compound; space group; system; theory; remark; result; experiment
high-temperature lanthanum borate(010) surface; -; t_film = 10.3 Å; PBE+D4; -; EA 2.61 eV; -
Zn2MgS3(11-20) surface; P3m1; t_film = 5.8 Å; LDA; doubtful: it includes the strain energy of another functional's geometry; specific surface energy 0.78 J m⁻²; -
ordered Sn0.5Ge0.5; P21/m; neutral V_Ge (next to 1 Ge and 3 Sn), 24-atom cell, Sn-rich growth conditions; revPBE; doubtful: it includes the strain energy of another functional's geometry; defect formation energy 1.54 eV; -
NaCl-type magnesium telluride(110) surface; -; t_film = 4.2 Å; PBE0@PBE; -; theoretical bandgap energy 2.95 eV; bulk MgTe (phase not stated): band gap = 3.49 eV
CoNiSi4; R-3m; -; PBE; -; density of states within about 0.4 eV of the Fermi energy 0.194 states/eV per atom; -
ordered GaAs0.75P0.25; P-43m; -; MACE-MPA-0 (machine-learned potential); -; K0 71 GPa; -
WNb3(110) surface; Fm-3m; t_film = 9.2 Å; PW91; -; work function Φ 4.53 eV; -
SnIn3AgCu3; Pmm2; -; PBE; -; formation energy 0.03 eV per atom; -